Calculations on Cs2Rb2RuO4 (space group C2/m) with r2SCAN yield a nearest neighbours (Ru–O) of 1.90 Å, a nearest neighbours (Rb–O) of 2.74 Å and a nearest neighbours (Cs–O) of 2.99 Å. With r²SCAN+U, we obtain for W3O8 (space group #65) a mean Bader basin volume (W) of 9.1 Å³ and a mean Bader basin volume (O) of 12.4 Å³. Calculations on ThBC (space group #91) with r2SCAN yield a mean Bader basin volume (Th) of 20.2 Å³, a mean Bader basin volume (B) of 9.6 Å³ and a mean Bader basin volume (C) of 15.7 Å³. With r2SCAN, we obtain for VRhIr2 (space group Amm2) a reflectance (450 nm) of 71 %, a reflectance (550 nm) of 68 %, a reflectance (633 nm) of 67 % and a reflectance (650 nm) of 67 %. Calculations on Mg2Ni2Al3 (space group #12) with r2SCAN yield a states at the Fermi level per eV per atom of its element (Ni 3d) of 0.25 and a states at the Fermi level per eV per atom of its element (Al 3p) of 0.29. With r²SCAN+U, we obtain for Mn3CrSn2(PO4)6 (space group #1) a nearest neighbours (P–O) of 1.49 Å, a nearest neighbours (Mn–O) of 1.89 Å, a nearest neighbours (Cr–O) of 1.92 Å and a nearest neighbours (Sn–O) of 2.06 Å. Calculations on Tl2USb2S6 (space group #2) with r²SCAN+rVV10 shifted to the HSE06 gap yield a theoretical onset above band gap of 0.17 eV, an onset of direct absorption at 10 per μm of 3.63 eV, a direct absorption at 589 nm of 0.00 per μm and an efficiency of an ideal solar cell 0.5 μm thick by direct absorption of 9.0 %. With r²SCAN+rVV10, we obtain for C18H16BrS8 (space group #2) a field gradient Vzz (Br) of -1.75 ×10²¹ V/m², a field gradient's asymmetry (Br) of 0.91, a quadrupole coupling size (Br) of 13.1 MHz and a highest NQR line (Br) of 7.38 MHz. With r2SCAN, we obtain for 237Np Mössbauer spectroscopy of Rb4NpPu3O12 (space group #139) an isomer shift against NpAl2 (Np) of -60 mm/s. Calculations on Li2Hg(HF2)F4 (space group #12) with r²SCAN shifted to the HSE06 gap yield a refractive index at 589 nm (at 28° from a) of 1.46, a refractive index at 589 nm (along b) of 2.79 and a refractive index at 589 nm (at 34° from c) of 3.08. Calculations on BaZrAs (space group #129) with r²SCAN+rVV10 yield a states at the Fermi level of 0.42 per eV per atom. Calculations on YTh3P4 (space group #221) with r2SCAN yield a unscreened plasma energy of free electrons of 5.11 eV, a lowest plasmon of 1.61 eV, a width of clear window above plasmon of 0.09 eV, a sunlight absorbed by an opaque piece of 52 %, a daylight through a 10 nm film of 64 % and a mean interband ε2 from 800 to 2500 nm of 2.0.